Formula, Symmetry, Functional, Valence-band spin splitting [meV], α (VB spin splitting) [eV Å], Conduction-band spin splitting Δ_c [meV], CB spin-splitting coefficient α [eV Å]
C10H12N2O, No. 2, r²SCAN + SOC, 0.00, 0.00, 0.00, 0.00
CaCl2-type Br2Ca, No. 58, r²SCAN + SOC, 0.00, 0.00, 0.00, 0.00
C8H18N2O4, No. 12, r²SCAN + SOC, 0.00, 0.00, 0.00, 0.00
KNa2Mg2H7, I4/mmm, r²SCAN + SOC, 0.00, 0.00, 0.00, 0.00